DFT results

r2SCAN+D3(BJ) run on 1T-PtSe2 [P-3m1, no. 164], freestanding sheet, 1 layer finished: CBM depth below vacuum = 4.4 eV
LAK run on KTl2Bi3S6 [C2/m, no. 12] finished: m_h* (harmonic average over directions) = 0.576 mₑ
DFT (PBE) run on Na3Cr3GeO8 [P2/m, no. 10] finished: largest single-site spin moment (m_max) = 3.018 Bohr magnetons
DFT (PBE) run on Heusler MnCo2Si [Fm-3m, no. 225] (remark: doubtful) finished: electronic density of states near the Fermi level (within about 0.2 eV) = 0.288 states/eV per atom, spin polarization ratio near the Fermi energy = 98.51 %